Simulation summary

r2SCAN+rVV10 run on Co(EtCp)2 adsorbed on hydroxylated α-Al2O3(0001), with 15.3 bridging OH per nm², coverage 0.73 per nm², intact finished: E_def(surface) = 0.02 eV, distortion energy of the adsorbate, E_dist,ads = 0.05 eV, interaction energy (E_int) of the distorted fragments, adsorbate and surface = -1.07 eV, nonlocal correlation contribution to the adsorption energy (dispersion) = -0.63 eV
r2SCAN+rVV10 run on silicon-doped HfO2 in the polar Pca2_1 phase, Si on 6.25% of cation sites, (111) epitaxial film, +2% biaxial strain, alloy modeled by one Hf30Si2O64 SQS, polarization reversal of 32 formula units along the lowest path found without constraints (remark: not checked against measurements; the polar phase is strongly distorted; the path passes a structure below both polar states) finished: ferroelectric switching barrier = 4.8 meV per formula unit
optB88-vdW//rev-vdW-DF2 run on surface reaction CH3C(CH2)N(ads) + O(ads) → CH3C(CH)N(ads) + OH(ads) on Co(0001) (remark: not checked against measurements) finished: surface reaction energy ΔE, each adsorbate in its own cell = 0.31 eV
r2SCAN run on Cl at the Σ9 symmetric tilt grain boundary with [1-10] tilt axis and (221) habit plane in fcc Cu, 0.77 nm² per solute atom (remark: this method missed its lab check) finished: solute binding energy at the most stable site relative to a substitutional site in bulk Cu, negative if bound = -0.78 eV
r2SCAN run on ZrO2 in the tetragonal P42/nmc structure with Ba replacing 3.12% of the cations, charge-balanced by vacancies on 1.56% of the O sites, epitaxial constraint: polar phase (111), biaxial strain +3%, orientation of lowest energy for this phase, 1 SQS, Zr31BaO63 (remark: the same calculation in r2SCAN+rVV10 missed its lab check; the tetragonal cell is distorted, and is tetragonal only on average) finished: relative energy (polar Pca2_1 film = 0) = -1.8 meV per formula unit
HSE06 run on a Si vacancy near the interface of SiO2 on the polar faces of 4H-SiC, 0.7 Å into the 4H-SiC from interface 1, the Si face, (0001), of 4H-SiC against SiO2, at a site bonded to 3 C + 1 O (remark: one site in one model; the defect moves or rebonds away from this site; includes a wider rearrangement of the stack; this method missed its lab check) finished: E(+2/+1) − EV in terms of the 4H-SiC valence band edge = 1.17 eV, EC − E(+2/+1) for 4H-SiC = 1.96 eV, +2/+1 trap level above the valence band edge of amorphous SiO2 = 3.35 eV, (+2/+1) charge transition level below the CBM of amorphous SiO2 = 4.12 eV, E(+1/0) − EV in terms of the 4H-SiC valence band edge = 2.22 eV, EC − E(+1/0) for 4H-SiC = 0.91 eV
r2SCAN-D4//ωB97X-D3(BJ) run on gas-phase dissociation IrMeCl3 → IrCl3 + CH3 (remark: not checked against measurements) finished: bond dissociation energy D_0 = 2.19 eV
RPBE//rev-vdW-DF2 run on CH3CHCH2 adsorbed on Si-terminated NbSi2(10-12) (remark: the same calculation in rev-vdW-DF2 missed its lab check) finished: E_ads (negative if bound) = -0.23 eV, formation energy w.r.t. CH4(g) + H2(g) = 2.81 eV
r2SCAN+rVV10 run on initially bare Al(100), after adsorbing 12.6 O per nm², reaction 1/2 O2(g) → O(surface), 1.27 nm² cell (remark: this method missed its lab check; a rebuilt layer, which a real surface needn't reach) finished: mean ΔE_rxn from zero up to this coverage = -5.07 eV, average reaction energy from 9.4 per nm² to this coverage = -5.48 eV
a collision-limit estimate on r2SCAN-D4//PBE0-D3(BJ) run on the gas-phase reaction [Ga(OMe)3]2 → 2 Ga(OMe)3 (remark: not checked against measurements) finished: common logarithm of an upper bound on the high-pressure-limit rate constant in s⁻¹ at 200 °C = -2.6, common logarithm of an upper bound on the high-pressure-limit rate constant in s⁻¹ at 300 °C = 1.3, common logarithm of an upper bound on the high-pressure-limit rate constant in s⁻¹ at 400 °C = 4.0
HSE06 on r2SCAN+rVV10 geometries run on P42/nmc Al:HfO2 (6.25% Al on the cation sublattice, 1.56% compensating V_O on the O sublattice, dopants filling adjacent (010) cation planes in sequence, indexed in the polar-phase cell), Hf30Al2O63 supercell, zero stress (remark: not checked against measurements) finished: ΔE_HOMO relative to the polar Pca2_1 phase, aligned at the anions = -0.09 eV, lowest unoccupied level relative to that of the polar Pca21 phase, aligned at the anions = 0.51 eV
r2SCAN run on Cl at the Σ11 (113)[1-10] symmetric tilt grain boundary in fcc Rh, one solute atom per 0.84 nm² (remark: this method missed its lab check) finished: solute binding energy at the most stable site relative to a substitutional site in bulk Rh, negative if bound = -0.82 eV